{"formula": "LiAu3Ga3", "sg": "R-3", "case": "(11-20) surface", "xc": "r2SCAN", "E_vac − E_F [eV]": 3.70}
{"formula": "Pt4Ni", "sg": "I4/m", "case": "(231) surface", "xc": "r2SCAN", "E_vac − E_F [eV]": 5.26}
{"formula": "CuPtCa", "sg": "Imma", "case": "(211) surface", "xc": "PBEsol", "E_vac − E_F [eV]": 3.44}
{"formula": "BeGd2EuO5", "sg": "P2_1/c", "case": "(100) surface", "xc": "r2SCAN", "E_vac − E_F [eV]": 2.09}
{"formula": "Re4As5S4", "sg": "F-43m", "case": "(100) surface", "xc": "r2SCAN+rVV10", "E_vac − E_F [eV]": 4.86}
{"formula": "HfIrGe", "sg": "Pnma", "case": "(112) surface", "xc": "r2SCAN", "E_vac − E_F [eV]": 4.45}
{"formula": "SrPdSi", "sg": "P213", "case": "(502) surface", "xc": "r2SCAN", "E_vac − E_F [eV]": 3.35}
{"formula": "Ir2Si", "sg": "Pnma", "case": "(001) surface", "xc": "LDA", "E_vac − E_F [eV]": 5.31}
{"formula": "Os4Ta3Mg", "sg": "I4/mmm", "case": "(314) surface", "xc": "r2SCAN", "E_vac − E_F [eV]": 4.11}
{"formula": "BeTa", "sg": "Cmcm", "case": "(010) surface", "xc": "PBEsol", "E_vac − E_F [eV]": 3.71}
{"formula": "InZn2Sc2", "sg": "P4/mbm", "case": "(301) surface", "xc": "r2SCAN", "E_vac − E_F [eV]": 3.68}
{"formula": "YIrCu", "sg": "Imma", "case": "(101) surface", "xc": "r2SCAN+rVV10", "E_vac − E_F [eV]": 3.20}
{"formula": "TiRhSi", "sg": "Pnma", "case": "(112) surface", "xc": "r2SCAN", "E_vac − E_F [eV]": 4.52}
{"formula": "RbB6", "sg": "Pm-3m", "case": "(111) surface", "xc": "r2SCAN", "E_vac − E_F [eV]": 3.72}
{"formula": "Mg2Sc", "sg": "Cmcm", "case": "(010) surface", "xc": "r2SCAN", "E_vac − E_F [eV]": 3.19}
{"formula": "Al4Co3", "sg": "R-3m", "case": "(01-15) surface", "xc": "r2SCAN", "E_vac − E_F [eV]": 4.48}
{"formula": "PaB4", "sg": "P4/mbm", "case": "(201) surface", "xc": "r2SCAN+rVV10", "E_vac − E_F [eV]": 3.43}
{"formula": "AuPr2P3", "sg": "Pnma", "case": "(101) surface", "xc": "r2SCAN", "E_vac − E_F [eV]": 4.87}
{"formula": "HfZr4TiSi4", "sg": "P4/m", "case": "(201) surface", "xc": "r2SCAN", "E_vac − E_F [eV]": 4.09}
{"formula": "PtGe2", "sg": "Pnnm", "case": "(010) surface", "xc": "r2SCAN", "E_vac − E_F [eV]": 4.65}
{"formula": "Y3Se2", "sg": "R-3m", "case": "(01-18) surface", "xc": "r2SCAN", "E_vac − E_F [eV]": 2.96}
{"formula": "ZrGe2", "sg": "Cmcm", "case": "(131) surface", "xc": "PBEsol", "E_vac − E_F [eV]": 4.30}
{"formula": "GdCaO2", "sg": "R-3m", "case": "(10-17) surface", "xc": "r2SCAN+rVV10", "E_vac − E_F [eV]": 3.32}
{"formula": "Bi2CoHf4", "sg": "I4/mcm", "case": "(110) surface, no spin", "xc": "r2SCAN", "E_vac − E_F [eV]": 4.75}